Simulation summary

Compound, Space group, System, Method, Remark, Surface energy [J/m²]
Cr2MnAg2S6(010) surface, C2/m, 15.4 Å slab, HISS, doubtful: it includes the strain energy of another functional's geometry, 0.69